DFT results

hexagonal Mn₄GaAlC₂ [P6̄m2], (101̄1) facet, Ga-terminated, with Mn and C beneath
functional: r2SCAN
electron work function: 4.4 eV